Task: estimate the DFT (r2SCAN) result for Ba2PI [R3m] (remark: without LO-TO splitting).
Answer: top zone-centre optical mode 219 1/cm

Task: estimate the r²SCAN-L result for PtYGe3 [No. 107].
Answer: density of electronic states g(E) within roughly 0.2 eV on either side of the Fermi level 0.282 states/eV per atom

Task: estimate the PET-MAD-S 1.6 (machine-learned potential) result for Pd2LaBaSb2 [No. 164].
Answer: bulk modulus B 64 GPa

Q: What does vdW-DF-C09 give for Ca2Co3Au [R-3m]?
A: The density of electronic states g(E) within roughly 0.2 eV on either side of the Fermi level is 0.849 states/eV per atom, the spin polarization around the Fermi energy is -52.20 % and the maximum site-projected spin moment is 1.277 μ_B.

Task: estimate the PBEsol+D3(BJ) result for GaAl2CuLa [No. 107] (biaxially strained by +3% in the (001) plane).
Answer: cell volume per atom 18.9 Å³ per atom

Task: estimate the PET-MAD-S 1.6 (machine-learned potential) result for RhNaRb2Br6 [No. 164].
Answer: isotropic shear modulus μ (Hill approximation) 6.55 GPa, E_VRH 16.41 GPa, C11 25.32 GPa, C12 7.48 GPa, C13 2.88 GPa and C33 22.84 GPa

Q: What does vdW-DF-cx give for Sn2Co2Ba [No. 139]?
A: The magnetization M is 0.15 μ_B/atom.

Q: What does DFT (r2SCAN) give for CuY2ScN [P4/mmm]?
A: The formation energy is -0.85 eV per atom.

Task: estimate the MACE-MPA-0 (machine-learned potential) result for Cd4HgSTe4 [No. 160] (biaxially strained by +0.8% in the (0001) plane).
Answer: cell volume per atom 35.1 Å³ per atom

Task: estimate the SevenNet-l3i5 (machine-learned potential) result for K2SCl4 [No. 139].
Answer: C44 3.97 GPa, Poisson's ratio (Voigt–Reuss–Hill average) 0.268, polycrystalline longitudinal sound velocity 2.962 km s⁻¹, isotropic aggregate V_S 1.668 km s⁻¹ and elastic Debye temperature θ_D 176.8 K

Q: What does DFT-PBEsol give for Cs2SeF2Cl4 [I4/mmm] (+0.75% uniaxial strain along [110])?
A: The lowest zone-centre optic mode frequency (negative when imaginary) is -29.14 1/cm, the one-third of the trace of the high-frequency dielectric tensor is 3.050 and the long-wavelength index of refraction (isotropic average) is 1.746.

Q: What does r²SCAN+SOC give for AuPt5 [No. 123] (biaxially strained by -2.4% in the (001) plane)?
A: The density of electronic states g(E) within roughly 0.2 eV on either side of the Fermi level is 1.207 states/eV per atom and the average of the two in-plane principal stresses (tension taken as positive) is -6.304 GPa.

Task: estimate the DFT (r2SCAN) result for SnCdAsSb [No. 160] (uniaxially strained by +1.5% along [0001]).
Answer: cell volume per atom 32.0 Å³ per atom

Q: What does PBEsol+D3 give for SrBaTe2 [No. 166] (uniaxially strained by -1.5% along [11-20]) (remark: without LO-TO splitting)?
A: The top zone-centre optical mode is 142 1/cm.

Task: estimate the PET-OMAD-S+D3(BJ) (machine-learned potential) result for AlSc2Y2N5 [No. 160] (uniaxially strained by +1% along [1-100]) (remark: without LO-TO splitting).
Answer: top zone-centre optical mode 660 1/cm

Task: estimate the r²SCAN+SOC result for MoC [No. 63].
Answer: density of electronic states g(E) within roughly 0.2 eV on either side of the Fermi level 0.482 states/eV per atom and Fermi velocity averaged over the Fermi surface 6.049 10⁵ m/s